DFT results

Zr2Sn2GeC3 (#35); r²SCAN (remark: doubtful: it includes the strain energy of another functional's geometry); energy of mixing from Sn4GeC3 and Zr4GeC3 in the P-43m structure 45.85 meV/atom